Computed values

BaSr8In12Se15 (P31m) by r2SCAN+rVV10 => incompressibility 39 GPa
Zr2Ag2Al (P4/mbm) by r2SCAN meta-GGA => incompressibility 117 GPa
Y5GaTe4 (R-3m) by r2SCAN+rVV10 => incompressibility 63 GPa
La3Zn22 (I41/amd) by r2SCAN+rVV10 => incompressibility 89 GPa